DFT results

| Formula | Space group | System | Functional | Result |
|---|---|---|---|---|
| hexagonal WRh3 | P63/mmc | N(i) (q = 0) center, +1% biaxial strain in the (0001) plane, 24-atom supercell | DFT-PBE | density of states within about 0.4 eV of the Fermi level 0.763 states/eV per atom |
| hexagonal PtPdSi(10-10) surface | P-62m | slab thickness = 5.6 Å | DFT-PBE | mean distance to the nearest neighbour 2.406 Å; distance between the film's outermost nuclei 4.162 Å; shortest distance between two atoms 2.349 Å |
| tetragonal Ta2Co(101) surface | I4/mcm | slab thickness = 3.9 Å | DFT-PBE | density of states within about 0.2 eV of the Fermi level 1.326 states/eV per atom |
| tetragonal RuPd | P4/mmm | - | DFT-PBE | resistivity times mean free path, ρλ (mean over directions) 4.118 10⁻¹⁶ Ω m²; resistivity times mean free path, ρλ (in the basal plane) 4.582 10⁻¹⁶ Ω m²; resistivity times mean free path, ρλ (along c) 3.425 10⁻¹⁶ Ω m²; energy of mixing from Pd and Ru in the Fm-3m structure 221.9 meV/atom; Poisson's ratio (Hill average) 0.296; longitudinal speed of sound in a polycrystal 5.684 km/s |
| rhombohedral ordered Mg0.2Zn0.8S(11-20) surface | R3m | slab thickness = 5.8 Å | DFT-PBEsol | electron affinity 3.51 eV |
| orthorhombic ordered SrNiSi0.5Ge0.5 | Pmm2 | - | rev-vdW-DF2 | density of states within about 0.4 eV of the Fermi level 0.813 states/eV per atom |
| monoclinic Ti2NbAl8 | Cm | - | PET-OMat-S (machine-learned potential) | shear modulus (Hill average) 75.68 GPa; Young's modulus (Hill average) 184.9 GPa; highest zone-centre vibration of the computed cell 341.1 cm⁻¹; energy of mixing from Nb3Al8 and Ti3Al8 in the C2/m structure -2.397 meV/atom |
| trigonal Sr2CaF6(11-20) surface | P-3m1 | slab thickness = 7.9 Å | DFT-HSE06 | electron affinity 0.91 eV |
| tetragonal Ba2SnO4 | I4/mmm | Ge(Sn) center, 1 out of 5 | DFT-PBE | lattice constant a 4.189 Å; lattice constant c 13.39 Å; mean distance from the doped site to its 6 nearest neighbours 1.984 Å; change in volume per atom -1.986 % |
| hexagonal ScIrAs | P-62m | - | DFT-r2SCAN | density of states within about 0.4 eV of the Fermi level 0.465 states/eV per atom |
| orthorhombic HfZrNbN3(010) surface | Imm2 | slab thickness = 4.5 Å | DFT-PBEsol | work function 2.83 eV |
| monoclinic ordered Sn0.2Si0.3Ge0.5 | Cm | - | DFT-PBEsol | lattice constant a 7.057 Å; lattice constant b 4.075 Å; lattice constant c 16.86 Å |
| hexagonal WAl5 | P6322 | - | DFT (LDA) | density of states within about 0.4 eV of the Fermi level 0.188 states/eV per atom |
| L10 NiFe | P4/mmm | (101) surface, 8.1 Å film | DFT-PBE | net magnetic moment 1.69 μB per atom |
| MgYAg | P31m | neutral Y vacancy, 27-atom cell | DFT-r2SCAN | mean outward shift of the defect site's first shell of neighbours -0.053 Å; largest shift of a host atom 0.286 Å |
| cubic GaB3As4 | P-43m | - | MACE-MPA-0 (machine-learned potential) | energy of mixing from BAs and GaAs in the F-43m structure 194.4 meV/atom |